DFT results

Within rev-vdW-DF2, Co(CO)$_3$(NO) adsorbed on a bare RuAl(110) slab (coverage 1.00 per nm², intact) (remark: at best metastable, as a reacted form is lower in r2SCAN+rVV10) is found to have a shortest bond from adsorbate N to surface Ru of 1.98 Å.
Within transition-state theory on rev-vdW-DF2//r2SCAN+rVV10, MoO2Cl2 adsorbed on a full inhibitor layer of (dimethylamino)trimethylsilane (bound by SiMe3(NMe2) → SiC5H14N* + ½ H2; 2.0 per nm²) on clean Mo(110) surface (1.54 nm² cell) (remark: not checked against measurements; with estimated vibrations) is found to have a Arrhenius activation energy of molecular desorption (400 °C) of 1.39 eV, a log10 of the rate constant of molecular desorption in s⁻¹ (250 °C) of 4.7, a log10 of the rate constant of molecular desorption in s⁻¹ (400 °C) of 7.8 and a log10 of the rate constant of molecular desorption in s⁻¹ (550 °C) of 9.6.
Within r2SCAN+rVV10, o-HfO$_2$ (Pca2₁, polar) with 1.56% of O sites vacant and uncompensated ((001) film at +2% biaxial strain, Hf32O63 cell) (remark: not checked against measurements) is found to have a mean static permittivity (at fixed strain) of 23.2, a static permittivity normal to the film (at fixed strain) of 23.1, a mean optical permittivity of 4.89, a static permittivity along the long axis a (at fixed strain) of 20.2, a static permittivity along b (at fixed strain) of 26.2 and a static permittivity along the polar axis c (at fixed strain) of 23.1.
Within HISS + transition-state theory with a kT/h prefactor, a near-interface As dangling bond back-bonded to one Al, one Ga and one In in Al$_2$O$_3$/As-terminated In$_{0.5}$Ga$_{0.5}$As(001) (1.1 Å into the In0.5Ga0.5As from interface 1, the upper As-terminated (001) face of In0.5Ga0.5As against Al2O3, total charge 0, reaction: As-H → bare As + H on a nearby anion) (remark: one path at one site in one model; not checked against measurements) is found to have a log10 of the zero-point-corrected forward rate per second (at 125 °C) of 1.7 and a log10 of the zero-point-corrected forward rate per second (at 400 °C) of 6.5.
the gas-phase oxidative addition WCp2 + CH3OH → WH(CH3O)Cp2 was studied in PW6B95-D3(BJ)//ωB97X-D3(BJ) (remark: the same calculation in ωB97M-V missed its lab check on activation energies; strong spin-orbit coupling is left out), where its activation enthalpy at 298 K (from separated reactants, singlet path) equals 7.7 kJ/mol.
Within ωB97M-V//ωB97X-D3(BJ), gaseous IrMeF (name: fluoro(methyl)iridium) (remark: a ground state's spin is unsure) is found to have a Ir 5d share of the extra electron's orbital in the rearranged anion of 69 %, a Ir 6s share of the extra electron's orbital in the rearranged anion of 23 % and a root-mean-square radius of the extra electron's orbital in the rearranged anion of 1.4 Å.
The reaction O-ZnEt* + H2O → O-Zn(OH)* + C2H6 (co-reactant's ligand exchange; following O-H* + ZnEt2 → O-ZnEt* + C2H6; the grafted Zn is bonded to one O and one OH of the surface) on hydroxylated bixbyite In2O3(111), with 3.4 bridging OH per nm² (1.78 nm² cell) was studied in transition-state theory on r2SCAN+rVV10 (remark: this method missed its lab check on barriers), where its log10 of the rate of crossing the barrier in s⁻¹ (from the gas at 1 Torr, per free site, 200 °C) equals 0.5, its log10 of the rate of crossing the barrier in s⁻¹ (from the gas at 1 Torr, per free site, 300 °C) equals 0.7, its log10 of the rate of crossing the barrier in s⁻¹ (from the gas at 1 Torr, per free site, 400 °C) equals 0.9, its log10 of the rate constant of crossing the barrier in s⁻¹ (from the adsorbed state, 100 °C) equals -2.1, its log10 of the rate constant of crossing the barrier in s⁻¹ (from the adsorbed state, 200 °C) equals 1.0 and its log10 of the rate constant of crossing the barrier in s⁻¹ (from the adsorbed state, 300 °C) equals 3.1.
Within r2SCAN, host O atom near the interface of a-HfO$_2$ on a-In$_3$GaZn$_2$O$_8$ (1.2 Å into the amorphous HfO2 from interface 2, total charge +1, reaction: O-H → H on another O, sought towards the channel's middle) (remark: one path at one site in one model; only H's modes are counted; not checked against measurements) is found to have a zero-point correction to the forward barrier (with hydrogen) of -0.144 eV, a zero-point correction to the forward barrier (with deuterium) of -0.102 eV, a zero-point correction to the reverse barrier (with hydrogen) of -0.134 eV, a zero-point correction to the reverse barrier (with deuterium) of -0.095 eV, a zero-point correction to the reaction energy (with hydrogen) of -0.010 eV and a zero-point correction to the reaction energy (with deuterium) of -0.007 eV.
single Mg atom on freestanding GaSe monolayer with one Se vacancy in the top Se layer was studied in r2SCAN+rVV10 (remark: this method missed its lab check), where its binding energy (at its deepest site, against the free atom, positive if bound) equals 2.22 eV, its energy relative to the free atom (at the transition state for passing through) equals -0.24 eV, its energy relative to bulk Mg (at its deepest site) equals -0.41 eV, its energy relative to bulk Mg (at the transition state for passing through) equals 1.57 eV, its energy relative to an adatom on the pristine sheet (at its deepest site) equals -2.09 eV and its energy relative to an adatom on the pristine sheet (at the transition state for passing through) equals -0.11 eV.
The model's only Ge atom bonded to two O, one Ge and one H in the Ge in a stack of Ge(001) with an overlayer of GeO$_2$ (model 2) was studied in PBEsol on HSE06 geometries (remark: atoms' shifts narrowly missed their lab check; one small model of the interface), where its initial-state Ge 2p binding-energy shift (relative to the mean line inside the Ge) equals -0.26 eV.
Al(CH3) adsorbed on Ru(10-11) was studied in rev-vdW-DF2, where its shortest bond from adsorbate Al to surface Ru equals 2.58 Å, its Al-C bond length within the adsorbate equals 1.96 Å and its C-H bond length within the adsorbate equals 1.10 Å.
Within r2SCAN ΔSCF on r2SCAN+rVV10 geometries, a Cl atom (in Cl2HMoO2; bonded to Mo; accepting an H bond from O; one of 2 alike) of reacted MoO2Cl2 (split into Cl2MoO (on Ge and H) and O (on Ge and Si)) on Si$_{0.5}$Ge$_{0.5}$(100) passivated with OH on the Si end and H on the Ge end of every dimer, switching sides from one dimer to the next in the row (coverage 0.82 per nm²) (remark: its lab check passed, but had no case like this; one random arrangement of the alloy; other products may be lower) is found to have a core-level Cl 2p3/2 binding energy (from the vacuum level of the adsorbate-free surface, calibrated to one measured line) of 202.49 eV.
Within r2SCAN with semicore states, an O atom (bonded to 2 In and 1 Ga at 1.82 to 2.20 Å) in amorphous InGaZnO4 of low density (5.53 g/cm³) (defect-free, quenched sample 1) (remark: such values missed their lab check; a learned potential made the glass) is found to have a quadrupole coupling C_Q of ¹⁷O of 4.67 MHz.
HNMe2 adsorbed on bare bixbyite Y2O3(111) (coverage 0.52 per nm², intact) was studied in r2SCAN+rVV10, where its deformation energy of the surface equals 0.06 eV, its deformation energy of the adsorbate equals 0.02 eV, its interaction energy of the deformed adsorbate and surface equals -1.33 eV and its nonlocal dispersion term of the adsorption energy equals -0.26 eV.
single Sn atom on free-standing ML 1H-NbS$_2$ with one empty S column was studied in RPBE on rev-vdW-DF2 geometries (remark: the same calculation in r2SCAN+rVV10 missed its lab check; a lower state that displaces an atom of the sheet isn't counted), where its binding energy (at its deepest site, against the free atom, positive if bound) equals 3.26 eV and its energy relative to an adatom on the pristine sheet (at its deepest site) equals 0.20 eV.
The reaction Ru(acac)2(CO)2 → C12H13O6Ru* + H* (by C-H scission; Ru(acac)2(CO)2 = bis(acetylacetonato)dicarbonylruthenium) on clean W(110) surface (1.48 nm² cell) was studied in r2SCAN+rVV10 (remark: this method missed its lab check on barriers; a lower path may exist; crowded by its periodic images; the adsorbed molecule has a nearly broken bond), where its activation barrier (from the adsorbed state) equals 1.59 eV.
N-for-O substitution in the amorphous SiO$_2$ layer of an Pt(111)-electrode stack (1.3 Å from the electrode's outer plane at interface 1, at a site bonded to 2 Pt + 1 Si, 9.9×10¹³ per cm²) was studied in r2SCAN (remark: one site in one model; not checked against measurements), where its formation energy at the electrode's Fermi level (against N2 molecules and O2 molecules) equals 1.89 eV.
A Ga atom (bonded to 4 O; 2.59 Å from the defect) at interstitial H (charge -1; as a hydroxyl; nearest metals Ga at 2.4 Å, Zn at 2.6 Å, Ga at 2.6 Å, Ga at 2.6 Å and In at 2.9 Å) in amorphous In-Ga-Zn oxide (In:Ga:Zn = 2:1:1) was studied in r2SCAN (remark: not checked against measurements; a learned potential made the glass; the structure isn't a minimum in HSE06; metals trap two of the electrons, and in HSE06 such forms are almost never as stable as charge +1; includes a lasting rearrangement of the glass; without the cell's charged background, about 0.2 eV higher per unit of positive charge; with the core hole its sign may differ), where its initial-state Ga 1s binding-energy shift (relative to its element's mean in the defect-free film) equals 0.13 eV and its initial-state Ga 1s binding-energy shift (relative to the same atom without the defect) equals 0.00 eV.
Within transition-state theory on rev-vdW-DF2//r2SCAN+rVV10, the reaction MoCl5 → MoCl4* + Cl* at a full inhibitor layer of acetic acid (bound by AcOH + OH* → C2H3O2* + H2O; 5.4 per nm²) on amorphous Al$_2$O$_3$ with 7.2 OH/nm² (1.11 nm² cell, gas at 10 Pa) (remark: not checked against measurements; from a constrained structure, not a true saddle; one patch of a glass that a learned potential made; the final products' energy is unknown; the reference layer relaxed to a lower form; the slab has a lower form; with estimated vibrations) is found to have a log10 of the net rate per site in s⁻¹, ignoring competing reactions (250 °C) of -31.9, a log10 of the net rate per site in s⁻¹, ignoring competing reactions (400 °C) of -25.3 and a log10 of the net rate per site in s⁻¹, ignoring competing reactions (550 °C) of -21.1.
Within HSE06, nitrogen substituting for oxygen in amorphous indium zinc oxide with In:Zn = 5:1 (at an O site originally bonded to Zn at 1.86 Å, Zn at 1.98 Å, In at 2.04 Å, Fermi level at the conduction band minimum, against ½N2 and ½O2) (remark: a learned potential made the glass; not checked against measurements, and a related check on crystals missed; one site in one model) is found to have a formation energy (charge +1) of 4.74 eV and a formation energy (charge -1) of 4.76 eV.
Within PBEsol + Boltzmann transport with a constant mean free path, orthorhombic calcium aluminum silicide (Ca$_3$Al$_2$Si$_2$) [Immm, no. 71] (r2SCAN structure, axes a < b < c) (remark: the same calculation in r2SCAN missed its lab check; a component's sign depends on the scattering that is assumed; so anisotropic that a polycrystal's value can lie far from the mean) is found to have an ordinary weak-field Hall coefficient at 295 K (negative if electron-like) (field along a) of 2.32 ×10⁻¹⁰ m³/C, an ordinary weak-field Hall coefficient at 295 K (negative if electron-like) (field along b) of -2.34 ×10⁻¹⁰ m³/C, an ordinary weak-field Hall coefficient at 295 K (negative if electron-like) (field along c) of 4.34 ×10⁻¹⁰ m³/C and an ordinary weak-field Hall coefficient at 295 K (negative if electron-like) (averaged over directions) of 1.44 ×10⁻¹⁰ m³/C.
Within HSE06-D3//r2SCAN+rVV10, SiMe2(NMe2)2 adsorbed on a free monolayer of MoS2 (coverage 0.72 per nm², intact) (remark: not checked against measurements) is found to have an adsorption energy (negative if bound) of -0.75 eV.
A $\mathrm{P_{i}}$ center in α-germanium (charge +1) was studied in HSE06 (remark: from a small supercell, whose images affect the defect strongly), where its distance from P to Ge (the nearest Ge) equals 2.21 Å, its stretching force constant between P and Ge (the nearest Ge) equals 13.7 eV/Å², its distance from P to Ge (the 2nd to 3rd nearest Ge) equals 2.34 Å, its stretching force constant between P and Ge (the 2nd to 3rd nearest Ge) equals 7.1 eV/Å², its distance from P to Ge (the 4th to 5th nearest Ge) equals 2.93 Å and its stretching force constant between P and Ge (the 4th to 5th nearest Ge) equals 1.4 eV/Å².
The etch step (*Ge)2(*GeH)SiH + HCl(g) → (*Ge)2SiHCl + *GeH2 (HCl breaking the Si-Ge dimer bond; Ge in place of three of the site's Si neighbours) on Si(100)-(2×1), with one H on each dimer atom (1.18 nm² cell) was studied in ωB97M-V//r2SCAN+rVV10 with a CCSD(T) cluster correction (remark: r2SCAN+rVV10 missed its lab check on barriers), where its activation barrier (from the adsorbed state) equals 1.62 eV, its transition-state energy (relative to the separated reactants) equals 1.47 eV, its reverse barrier equals 2.28 eV and its overall barrier (largest rise from any state to a later one) equals 1.62 eV.